{"compound": "hexagonal Li3Ag", "space_group": "P6_3/mmc", "system": "Cu atom occupying a Li lattice site (CuLi), site fraction 1/18", "method": "GGA-PBEsol", "DOS near EF (about ±0.4 eV) [states/eV per atom]": 0.337}
{"compound": "orthorhombic WMo3C4(100) surface", "space_group": "Imm2", "system": "7.2 Å thick film", "method": "GGA-PBEsol", "computed Eg [eV]": 0.0}